HfZr3Si4 (Pm)
functional: LDA
mean distance from the Zr site to its 7 nearest neighbours: 2.749 Å